We ran r2SCAN on HSE06 geometries on a Cu–F defect pair (Cu_Zn–F_O) in wurtzite zinc(II) oxide (charge +1, spin 1/2, about Cs symmetry, nucleus: Zn with 4 O at 1.96 to 2.00 Å, 3.1 Å from the atom with the most spin, mean of 2 alike) (remark: the isotropic part lacks core polarization) and found that its ⁶⁷Zn Fermi contact parameter a is -2.69 MHz and its Zn-67 anisotropic HFCC A_dip (A∥ = A_iso + 2A_dip) is -0.40 MHz.
We ran HSE06 on Al on Zn's site next to a vacancy of In in InGaZnO4 in P2/m (Ga and Zn ordered in rows, charge -1, spin 1/2, on the In site with 6 O at a mean 2.19 Å, about Cs symmetry, nucleus: Zn with 5 O at 1.96 to 2.22 Å, 2.02 Å from the atom with the most spin) (remark: the isotropic part lacks core polarization) and found that its ⁶⁷Zn Fermi contact parameter a is -17.1 MHz and its Zn-67 anisotropic HFCC A_dip (A∥ = A_iso + 2A_dip) is 1.88 MHz.
We ran HSE06 on a C–Zn defect pair (C_Si–Zn_Si) in elemental silicon-I (charge 0, spin 1, about C3v symmetry, nucleus: Zn with 1 C at 2.08 Å and 3 Si at 2.55 to 2.56 Å, part of the defect, 2.55 Å from the atom with the most spin) (remark: the isotropic part lacks core polarization) and found that its ⁶⁷Zn Fermi contact parameter a is -22.6 MHz and its Zn-67 anisotropic HFCC A_dip (A∥ = A_iso + 2A_dip) is -4.04 MHz.